We ran hybrid DFT (HSE06) on a pair made of boron on a lattice site and nitrogen on a lattice site in Si (energetically preferred configuration in each charge state) (remark: a charge isn't stable at this strain) and found that its transition level above the valence band top at +2% biaxial strain in the (001) plane in the most favourable orientation (0/-1) is 0.817 eV.
When interstitial Mn in zinc-blende SiGe [F-43m] (an ordered alloy, in its lowest form at each charge) is calculated with hybrid DFT (HSE06) (remark: the spin is unsure; a charge isn't stable at this strain; not checked against measurements), the transition level above the valence band top at +2% biaxial strain in the (001) plane in the most favourable orientation (+1/0) is 0.846 eV.
We ran hybrid DFT (HSE06) on a pair made of boron substituting for carbon and boron substituting for silicon in 3C-SiC [F-43m] (energetically preferred configuration in each charge state) (remark: a charge isn't stable at this strain; not checked against measurements) and found that its transition level above the valence band top at +2% biaxial strain in the (001) plane in the most favourable orientation (+1/0) is -0.072 eV.
We ran hybrid DFT (HSE06) on a pair made of boron substituting for magnesium and a magnesium monovacancy in MgO (energetically preferred configuration in each charge state) (remark: the supercell may bias an open shell's anisotropy; a charge isn't stable at this strain; not checked against measurements) and found that its transition level above the valence band top at +2% biaxial strain in the (001) plane in the most favourable orientation (+1/0) is 0.671 eV.